compound, symmetry, method, calculated band gap [eV]
Zr2Cu5Zn12, "R-3m, No. 166", DFT (r2SCAN), 0.00
Cs2Tl2Te2Se, "C2/m, No. 12", hybrid DFT (HSE06), 0.00
K3Ce3HfS8, "R-3m, No. 166", hybrid DFT (HSE06), 2.69
Rb2Hg(HF2)F4, "C2/m, No. 12", hybrid DFT (HSE06), 2.37